F-for-O substitution in a freestanding monolayer of SnO / dielectric-dependent range-separated hybrid r2SCAN (remark: the defect holds the carrier little better than the perfect sheet does; such values missed their lab check) / (−/2−) thermodynamic transition level above the valence band edge 4.89 eV / (−/2−) thermodynamic transition level below the conduction band edge 0.73 eV / (-1/-2) charge transition level relative to the vacuum level -2.17 eV